GeCl3F3Si (space group C2/m) by r²SCAN+rVV10 -> calculated band gap 5.38 eV